{"compound": "HgMg4S5", "space_group": "R3m", "method": "PBEsol", "electron effective mass m* [m_e]": 0.21}
{"compound": "monoclinic tin lead silicide (Sn₂PbSi₅)", "space_group": "#8", "method": "PBE", "K0 [GPa]": 57}
{"compound": "wurtzite InP", "space_group": "#186", "method": "PBEsol", "G_VRH [GPa]": 32.21, "Hill-averaged Young's modulus [GPa]": 83.42, "C11 [GPa]": 114.4, "C12 [GPa]": 49.84, "C13 [GPa]": 37.47, "measured": "InP (F-43m): shear modulus 34 GPa, Young's modulus 86 GPa"}
{"compound": "monoclinic Se₅O", "space_group": "#5", "method": "PBE+D3(BJ)", "mass per unit volume [g/cm³]": 4.927, "average nearest-neighbor distance ⟨dNN⟩ [Å]": 2.154, "unit-cell parameter a [Å]": 11.34, "b-axis lattice constant [Å]": 4.325, "cell parameter along the c axis [Å]": 6.861, "∠(a, c) of the conventional cell [°]": 124.6}
{"compound": "orthorhombic titanium silicide (TiSi)", "space_group": "#65", "system": "applied [010]–[001] shear of +2.25%", "method": "PET-OMAD-S (machine-learned potential)", "remark": "without LO-TO splitting", "highest Γ-point phonon frequency [cm^-1]": 369}
{"compound": "cubic rubidium silver fluoride (RbAgF₃)", "space_group": "#221", "system": "initial space group: Pm-3m", "method": "PBE+D3(BJ)", "remark": "doubtful: it includes the strain energy of another functional's geometry", "formation energy per atom [eV atom⁻¹]": -1.88}
{"compound": "monoclinic niobium vanadium oxide (NbVO₅)", "space_group": "#8", "system": "ε_biax = -1.2% in the (010) plane", "method": "MACE-MPA-0 (machine-learned potential)", "volume per atom [Å3/atom]": 13.5}
{"compound": "K2CdZnAs2", "space_group": "P-6m2", "method": "LDA", "volume per atom [Å3/atom]": 26.4}
{"compound": "4H-Cu", "method": "PET-MAD-S 1.6 (machine-learned potential)", "structural energy difference ΔE relative to the fcc phase [meV/atom]": 4.65}
{"compound": "trigonal Mo₂W₂Se₃Te₅", "space_group": "#156", "system": "ε_biax = -0.8% in the (0001) plane", "method": "LDA", "electron effective mass m* [m_e]": 0.70}
{"compound": "Fe2IrGa", "space_group": "Fm-3m", "method": "SevenNet-l3i5 (machine-learned potential)", "frequency of the lowest Γ-point optical mode (negative values denote imaginary frequencies) [cm^-1]": 80.45}
{"compound": "orthorhombic magnesium lead zirconium sulfide (MgPbZr₂S₆)", "space_group": "#25", "system": "ε_biax = -0.5% in the (100) plane", "method": "PBEsol", "distance from Zr to its farthest first-shell neighbor [Å]": 2.674, "ε⊥ (normal to the (100) plane) [%]": 0.467}